DFT results

Compound; System; Functional; Remark; Result
gaseous SiCl3(OSiH3); name: trichloro(siloxy)silane; B2GP-PLYP-D3(BJ)//ωB97X-D3(BJ); not checked against measurements; "vertical ionization energy 11.58 eV; adiabatic ionization energy 10.63 eV; adiabatic electron affinity 0.42 eV; anion vertical detachment energy 2.76 eV"
gaseous Zn(NH2); name: amidozinc; PBE0-D3(BJ)//ωB97X-D3(BJ); not checked against measurements; "vertical ionization energy 8.07 eV; adiabatic ionization energy 8.02 eV; vertical electron affinity 1.04 eV; adiabatic electron affinity 1.13 eV; anion vertical detachment energy 1.21 eV"
gaseous CoI3; name: cobalt triiodide; PBE0-D3(BJ)//ωB97X-D3(BJ); not checked against measurements; "vertical ionization energy 8.87 eV; adiabatic ionization energy (the cation is rearranged) 8.63 eV; adiabatic electron affinity 4.25 eV"
gaseous AlH(SMe); name: hydrido(methanethiolato)aluminium; ωB97M-V//ωB97X-D3(BJ); not checked against measurements; "vertical ionization energy 7.59 eV; adiabatic ionization energy 6.79 eV; vertical electron affinity 1.15 eV; adiabatic electron affinity 1.58 eV; anion vertical detachment energy 1.86 eV"